DFT results

Formula & Symmetry & System & Functional & Remark & Result \\
\hline
rubidium hexafluoroarsenate (RbAsF₆) & R3̄ & at 12 GPa & PBE+D3(BJ) & - & volume 12 Å³ per atom \\
Sn₂CGe & P4̄m2 & at 6 GPa & DFT (r2SCAN) & - & lattice constant a 3.846 Å; lattice constant c 5.546 Å; density 6.519 g/cm³; mean distance to the nearest neighbour 2.311 Å; shortest distance from Ge to its first shell of neighbours 2.513 Å; longest distance from Ge to its first shell of neighbours 2.513 Å \\
Al₂GaN₃ & C222 & +3% biaxial strain in the (100) plane & GLLB-SC & - & hole mass (harmonic mean over directions) 0.661 m_e \\
InAg₂Au & P3m1 & +2.4% biaxial strain in the (11-20) plane & DFT (PBEsol) & - & density of states at the Fermi level 0.280 states/eV per atom \\
Mo₂Ti₂Ge₃Si₅ & Amm2 & - & DFT (PBEsol) & - & formation energy -0.4 eV per atom \\
Cs6AuCuO2 & P-6m2 & +0.5% biaxial strain in the (0001) plane & MACE-MPA-0 (machine-learned potential) & - & volume 40 Å³ per atom \\
Ta2W2HfC5 & C2 & at 8 GPa & DFT (PBEsol) & - & volume 11 Å³ per atom \\
KLiBr3 & R-3c & - & vdW-DF-cx & - & density of states within about 0.2 eV of the Fermi level 1.107 states/eV per atom \\
AlGaAs2 & Cm & Cm order with 44% unlike pairs & PBEsol+D3(BJ) & doubtful: it includes the strain energy of another functional's geometry & formation energy -0.3 eV per atom \\
Al₈Mn₄Zr & I4/mmm & at 8 GPa & DFT (r2SCAN) & - & change in volume -4.496 % \\
Ni₃Co₃MoTa & Pm & -2.25% biaxial strain in the (001) plane & DFT (PBEsol) & - & energy relative to the unstrained cell 19.96 meV/atom; mean in-plane stress, positive in tension -12.76 GPa \\
CrFePtNi & P4mm & - & DFT (PBE) & - & density of states within about 0.2 eV of the Fermi level 0.960 states/eV per atom; mean Fermi velocity 2.736 10⁵ m/s; spin polarisation near the Fermi level -12.98 %; largest spin moment on one atom 2.847 μB \\
hexagonal cesium magnesium chloride & - & +1.5% uniaxial strain along [0001] & DFT (LDA) & - & hole mass (harmonic mean over directions) 1.545 m_e; energy relative to the unstrained cell 1.045 meV/atom; uniaxial stress, positive in tension 0.858 GPa \\
ordered PbSe₀.₂Te₀.₈ & R3̄m & -3% uniaxial strain along [11-20] & GFN1-xTB (tight binding) & - & volume 29 Å³ per atom \\
Sb₆SSe₄Te₄ & - & isolated sheet & PBEsol0 & doubtful & ionization potential 5.9 eV \\
VScPSb & P6₃mc & +2.25% shear strain between [0001] and [11-20] & DFT (PBE) & - & energy relative to the unstrained cell 2.752 meV/atom; shear stress 2.090 GPa \\